{"compound": "α-quartz SiO₂", "system": "carbon–phosphorus defect pair (C_Si–P_Si), charge 0, spin 1/2, about C1 symmetry, nucleus: O with 1 C at 1.35 Å and 1 Si at 1.62 Å, 1.35 Å from the atom with the most spin", "method": "r2SCAN on HSE06 geometries", "remark": "this charge is never the stable one; in a test radical the isotropic part was over 25% off the all-electron value", "isotropic part of the ¹⁷O hyperfine tensor [MHz]": -26.6, "anisotropic part b of the ¹⁷O hyperfine interaction (A∥ = a_iso + 2b) [MHz]": -16.5}
{"compound": "monoclinic HfO₂", "system": "nitrogen–fluorine defect pair (N_O–Fᵢ), charge -1, spin 1/2, on the O site with 3 Hf at a mean 2.08 Å, about C1 symmetry, nucleus: O with 3 Hf at 2.04 to 2.09 Å, 2.44 Å from the atom with the most spin", "method": "DD-PBE0 on HSE06 geometries", "remark": "this charge is never the stable one", "isotropic part of the ¹⁷O hyperfine tensor [MHz]": -32.2, "anisotropic part b of the ¹⁷O hyperfine interaction (A∥ = a_iso + 2b) [MHz]": -11.8, "¹⁷O quadrupole coupling constant [MHz]": 0.77, "site spin magnetisation (Voronoi-cell integration) [electrons]": 0.069}